DFT results

Within GGA-PBEsol, ordered TiGe$_{0.5}$Si$_{1.5}$ (P2/c) (+1% biaxial strain in the (001) plane) is found to have a V/N of 14.5 Å3/atom.

Within PET-OMat-S (machine-learned potential), ordered Si$_{1.5}$Ge$_{0.5}$C (I$\bar{4}$m2) is found to have a formation energy from the elements of 0.16 eV atom⁻¹.

Within GGA-PBE, YSi$_{2}$TaO$_{8}$ (I$\bar{4}$m2) (+1% uniaxial strain along [100]) is found to have a V/N of 11.4 Å3/atom.

GaAl$_{2}$P$_{3}$ (C222) was studied in rSCAN, where its computed E$_{g}$^dir equals 1.944 eV.

Within GGA-PBE, a sheet of InSe (+2.4% uniaxial strain in its plane, at right angles to a shortest lattice vector, other dimensions held) is found to have an electron effective mass m* of 0.18 m0.

TiW (Cmmm) was studied in DFT-LDA, where its density of states N(E) averaged over approximately E$_{F}$ ± 0.2 eV equals 1.299 states/eV per atom and its mean carrier speed at the Fermi energy equals 4.340 10⁵ m/s.

Fe$_{5}$B$_{2}$Ge (I4/mcm) was studied in PET-OMat-S (machine-learned potential), where its B$_{0}$ equals 171 GPa.

Within GGA-PBE, ordered Sn$_{0.75}$Si$_{0.25}$O$_{2}$ (Cmmm) (+3% uniaxial strain along [001]) is found to have a lowest optical-branch frequency at the BZ center (negative for an imaginary mode) of 120.5 1/cm.

Within DFT-LDA, cubic perovskite calcium titanate is found to have an electron effective mass m* of 0.52 m0.

HfWSi (Ima2) was studied in PET-OMAD-S (machine-learned potential), where its V/N equals 16.0 Å3/atom.

V5Mn5Si6 (P31m) (on the lattice of Nb5Mn5Si6) was studied in r²SCAN (remark: doubtful), where its density of states N(E) averaged over approximately E$_{F}$ ± 0.4 eV equals 0.493 states/eV per atom, its degree of spin polarisation around E$_{F}$ equals 1.63 % and its highest spin magnetic moment among all atomic sites equals 3.537 μB.

niobium phosphide (I4$_{1}$md) was studied in AM05, where its formation energy from the elements equals -1.11 eV atom⁻¹.